Simulation summary

Q: What does r²SCAN give for CdAl2SnO6 in P-6m2?
A: The density is 5.136 g/cm³, the mean distance to the nearest neighbour is 1.990 Å, the lattice constant a is 3.367 Å, the lattice constant c is 12.55 Å and the mean distance from the Al site to its 6 nearest neighbours is 2.136 Å.

Q: What does GGA-PBE give for SnSi3C2Ge2 in Cm (uniaxial [100] strain of +2%)?
A: The volume is 17 Å³/atom.

Task: estimate the GGA-PBEsol result for BaSrTi2O6 in P4/mmm (P4/mmm atomic arrangement with 67% mixed pairs) (remark: doubtful: the cells may differ in a second way, such as a distortion that only some of them made, so their differences needn't come from the stated change).
Answer: volume 12 Å³/atom

Task: estimate the GGA-PBEsol result for Hf2TiSiO8 in I-4m2 (uniaxial ε_[110] = +2.4%, ε_⊥ = 0).
Answer: computed band gap 3.8 eV